First-principles data

We ran OFR2 on Y3As2Bi (P-3m1) and found that its density of states within about 0.2 eV of the Fermi level is 0.185 states/eV per atom. When rhombohedral Cd₄BeSeTe₄ (R3m) is calculated with hybrid DFT (HSE06), the theoretical smallest direct gap is 1.453 eV. We ran WC on hexagonal AlPd₂Y (P6₃/mmc) (shear strain of +1.12% between the [11-20] and [1-100] directions) and found that its density of states within about 0.2 eV of the Fermi level is 0.569 states/eV per atom. When ZrVB4 (Immm) is calculated with PET-OMat-S (machine-learned potential), the bulk modulus is 244 GPa.